According to r²SCAN+rVV10, HI adsorbed on hydroxylated α-quartz SiO2(0001) with 9.7 geminal OH groups per nm² (molecular adsorbate, areal density 0.70 nm⁻²) has a shortest hydrogen bond donated by the adsorbate's I-H group, H···O distance of 2.22 angstrom and a largest change in I-H bond length on adsorption of 0.008 angstrom.

According to r²SCAN ΔSCF, an O atom (neighbours Ga at 1.92 Å (which has 4 O), In at 2.19 Å (5 O), In at 2.23 Å (5 O), Zn at 2.23 Å (4 O); 3.85 Å from the defect) at an O vacancy (charge 0; the missing O was bonded to 2 Ga and 1 Zn; nearest metals Ga at 2.1 Å, Ga at 2.4 Å, Zn at 2.6 Å, In at 3.6 Å and In at 3.6 Å) in a-InGaZnO4 (low density, 4.75 g/cc) (remark: not checked against measurements; a learned potential made the glass) has an O 1s XPS binding energy shift vs. the mean over O atoms in the defect-free film of -0.20 eV.

According to optB88-vdW//rev-vdW-DF2, Rh(c-CH2CH2CHCHCH2CHCHCH)* → Rh* + c-CH2CH2CHCHCH2CHCHCH* on Rh(211) (remark: this method puts whole depositions too far uphill) has a ΔE of reaction with adsorbates at infinite separation of -0.06 eV.

At the r²SCAN on r²SCAN+rVV10 geometries level, a Br atom (in Br2Hf; bonded to Hf) of the adsorbed product of the step O-H* + O-HfBr3* → (O)2HfBr2* + HBr (earlier: HfBr4 binds at O-H and loses Br as HBr) on (-111)-oriented monoclinic HfO2 after surface hydroxylation (2.3 × 10¹⁴ terminal and 2.3 × 10¹⁴ bridging OH groups/cm²) (θ = 0.76 nm⁻²) (remark: the product may have lower forms) shows a ground-state QTAIM charge of Br of -0.62 e, an atoms-in-molecules (AIM) charge on Br with the core vacancy present and its charge counted of 0.13 e and a Bader electrons gained by the adsorbate upon core-hole creation (overestimates the charge transfer) of 0.24.

At the hybrid DFT (HSE06) level, Ge-substituted Hf0.5Zr0.5O2 (monoclinic, P21/c) with a Ge cation fraction of 3.12% (no applied stress, one SQS realization with cell contents Zr16Hf15GeO64) (remark: not checked against measurements) shows a computed band gap (counting any defect levels) of 5.32 eV.

At the r²SCAN with semicore states level, an O atom (bonded to 1 In, 1 Ga and 1 Zn at 1.86 to 2.12 Å) in In-Ga-Zn oxide (amorphous, 1:3:6 metal atomic ratio) (undefected host, quenched structure no. 1) (remark: such values missed their lab check; a learned potential made the glass) shows a ¹⁷O quadrupole coupling constant (C_Q) of 5.11 MHz.

At the PBE0-D3(BJ)//ωB97X-D3(BJ) level, the gas-phase dissociative electron attachment e⁻ + PbBr3 → PbBr2⁻ + Br (remark: not checked against measurements) shows a thermochemical threshold at 0 K of -0.88 eV.

According to r²SCAN+rVV10//rev-vdW-DF2, CH3CH2CHC* on Si-terminated Mo3Si(110) (remark: the same calculation in rev-vdW-DF2 missed its lab check) has a formation energy ΔEf with respect to gaseous CH4 and H2 of 3.65 eV.

At the r²SCAN+rVV10 level, MoF6 on H-precovered Ru(0001) at one monolayer, H in fcc hollows (molecular adsorbate, areal density 0.99 nm⁻²) shows a Q_Bader(adsorbate), net of -0.36 e and a change in work function on adsorption (ΔΦ) of 0.98 eV.

According to optB88-vdW//r²SCAN+rVV10, the reaction [CHO2]* + HfCl4 → Cl* + [CHO2]HfCl3 at a full inhibitor layer of HCOOH (bound by HCOOH + NH2* → CHO2* + NH3; 4.3 per nm²), less one molecule per cell, on amorphous Si3N4, surface groups: 4.3 NH2/nm² + 4.3 NH/nm² (in-plane cell area 1.16 nm²) (remark: not checked against measurements; an unconfirmed saddle; its edge-sharing tetrahedra may be unusually reactive; one patch of a glass that a learned potential made; the slab has a lower form) has a transition-state level, with the zero of energy at the separated reactants of -0.24 eV and a barrier height measured from the adsorbed state of 1.26 eV.

According to r²SCAN+rVV10, the band of the bend of OH bonded to Si (mixed with the motion of the slab's own bonds; 4 modes per cell) on (OH + H)/Si(100)-(2×1) with one pair on every dimer and all pairs oriented alike along the row (1.2 nm² per periodic cell) has a mean harmonic wavenumber weighted by IR intensity of 915 cm^-1 and a harmonic frequency ω of the deuterated analog (D for H) of 669 cm^-1.

According to scalar-relativistic r²SCAN, an isolated pair of neutral He and O atoms (lowest electronic state found, the interaction energy over the bare nuclei's repulsion) (remark: not checked against measurements) has a screening function φ(1.2 Å) of 0.0134, a screening function φ(1.3 Å) of 0.0125, a screening function φ(1.4 Å) of 0.00914, a screening function φ(1.5 Å) of 0.00663, a screening function φ(1.6 Å) of 0.00475 and a screening function φ(1.8 Å) of 0.00236.